According to r²SCAN, an O atom (bonded to 2 In and 1 Zn at 1.89 to 2.10 Å) in low-density amorphous InGaZnO4 (4.75 g/cm³) (undefected host, quenched structure no. 5) (remark: such values missed their lab check; a learned potential made the glass) has a ¹⁷O NMR quadrupolar coupling parameter C_Q of 5.11 MHz and an asymmetry parameter of the nuclear quadrupole interaction of 0.35.